Compound & Symmetry & System & Method & Remark & Result \\
\hline
shandite Sn$_2$Co$_3$Se$_2$ & - & - & HSE06 & - & D(E) averaged from about 0.4 eV below to about 0.4 eV above E$_F$ 0.227 states/eV per atom; electron spin polarization in an energy window around E$_F$ 26.83 %; highest spin magnetic moment among all atomic sites 1.815 μB \\
PbSi$_2$C$_3$ & P3m1, No. 156 & neutral Si vacancy defect (site 1 of 4), 36-atom cell, from the pure elements & HSE06 & doubtful: it includes the strain energy of another functional's geometry & formation energy E$_f$ 3.39 eV \\
α-cristobalite aluminum phosphate & - & (110) slab, 5.1 Å film & PBEsol & - & surface energy γ 0.56 J m-2 \\
Ba-Cu-Al-Ga compound Ba$_6$Cu$_3$Al$_2$Ga$_{19}$ & C2, No. 5 & middle pair & rev-vdW-DF2 & doubtful: it includes the strain energy of another functional's geometry & pair interaction energy (negative = attractive) 0.031 eV \\